First-principles data

Within kinetic Monte Carlo on r2SCAN, the oxygen adlayer formed by exposing Ru(0001) to 30 langmuirs of O2 at 400 K is found to have an oxygen coverage of 0.47 ML.

the O adlayer formed by exposing a monolayer of Ru on Pt(111) to 1000 langmuir of O2 at 350 K was studied in kinetic Monte Carlo on PET-MAD (a learned potential), where its oxygen coverage equals 0.89 ML.